compound; space group; system; functional; remark; result
wurtzite AlN; P63mc; W on Al's site, charge +1, 2 unpaired electrons, no free-carrier scattering, 1e20 defects/cm³, averaged over directions; HSE06 (partly with r²SCAN force constants) + T-matrix and Boltzmann transport; "the same calculation in r2SCAN missed its lab check on dopants that give free carriers; the defect's scattering is probably a little low; leaves out scattering by the defect's spin or reorientation"; κ_L (300 K, defect IFC perturbation only) 204 W/(m·K)
Na–Pd pair (neutral atoms, isolated); -; most stable electronic state found, E = 0 for the dissociated atoms; scalar-relativistic ωB97M-V; not checked against measurements; "two-body interaction energy at 0.5 Å separation 988.7 eV; two-body interaction energy at 0.6 Å separation 554.9 eV; two-body interaction energy at 0.7 Å separation 331.5 eV; two-body interaction energy at 0.8 Å separation 206.5 eV; two-body interaction energy at 0.9 Å separation 131.7 eV; two-body interaction energy at 1 Å separation 84.65 eV"
Al(CH₃)BrCl adsorbate on Al₃Ti(110), Al-terminated; -; -; optB88-vdW//rev-vdW-DF2; the same calculation in rev-vdW-DF2 missed its lab check on binding energies; "G_ads (harmonic), 10 Pa, 200 °C -0.47 eV; G_ads (harmonic), 10 Pa, 300 °C -0.21 eV; G_ads (harmonic), 10 Pa, 400 °C 0.06 eV"
surface decomposition of SiBr₂Cl₂* to SiBrCl₂* + Br* on the Si termination of tetragonal-phase MoSi₂(112); -; -; RPBE//rev-vdW-DF2; -; apparent activation energy relative to the gas-phase reactant 0.90 eV
Cl-terminated (-111) surface of monoclinic HfO₂ with 9.2 Cl atoms per nm²; -; reaction HfH3* + Cl* + H2(g) → HfH4* + HCl(g) at a top Hf atom (originally bonded to 4 O and 3 Cl), A = 1.31 nm² per surface cell; rev-vdW-DF2//r²SCAN+rVV10; "not checked against measurements; includes the strain of a crowded layer; may include a rearrangement of the surface"; ligand uptake energy (negative = exothermic) 1.75 eV
gaseous P(SH)⁺; -; doublet, cation of: (sulfanyl)phosphorus; ωB97X-D3(BJ); -; "ω_1 (harmonic, 3 modes in ascending order) 683 cm-1; ω_2 (harmonic, 3 modes in ascending order) 777 cm-1; ω_3 (harmonic, 3 modes in ascending order) 2604 cm-1"
alpha-quartz SiO2; P3221; Nb on Si's site, charge -1, spin 1, about C2 symmetry, nucleus: Nb with 4 O at 1.97 to 2.02 Å, part of the defect and with the most spin; PBEsol on HSE06 geometries; "transition-metal guests' couplings missed their lab check; much of the isotropic part may be the PAW potential's error; the PAW potential put a test molecule's isotropic part far off; the orbital term is left out, and may be large"; ⁹³Nb Fermi contact hyperfine coupling a_iso 154 MHz
ZrNi2Al5; I4/mmm; -; r²SCAN; not checked against measurements; "e-ph coupling constant 0.206; λ_tr (∥ a) 0.240; c-axis transport electron–phonon coupling constant 0.197; ω_log 23.3 meV"
amorphous oxide of Ga and Zn in the atomic ratio 5:1; -; O atom (bonded to 3 Ga at 1.82 to 1.97 Å), defect-free, melt-quenched sample 2; HSE06 on r²SCAN geometries; "such values missed their lab check; a learned potential made the glass"; ¹⁷O quadrupolar coupling constant C_Q 5.07 MHz
underdense amorphous InGaZnO₄ of density 5.24 g/cm³; -; "O atom (bonded to 1 In, 1 Ga and 1 Zn; 3.98 Å from the defect) at interstitial H (charge +1; as a hydroxyl; nearest metals In at 2.6 Å, In at 2.7 Å, Ga at 3.0 Å, Ga at 3.1 Å and Zn at 3.1 Å)"; r²SCAN; "such values missed their lab check; a learned potential made the glass; the sign means little, as η is near 1"; "¹⁷O quadrupolar coupling constant C_Q -4.61 MHz; asymmetry parameter of the nuclear quadrupole interaction 0.95"
CH2N adsorbed on Mo(321); -; -; RPBE//rev-vdW-DF2; the same calculation in rev-vdW-DF2 missed its lab check; ΔE_f (vs. CH₄(g), NH₃(g), H₂(g)) 0.61 eV
CH₃N(C)CH₃ adsorbed on the Ru (0001) facet; -; -; RPBE//rev-vdW-DF2; the same calculation in rev-vdW-DF2 missed its lab check; ΔE_f (vs. CH₄(g), NH₃(g), H₂(g)) 3.43 eV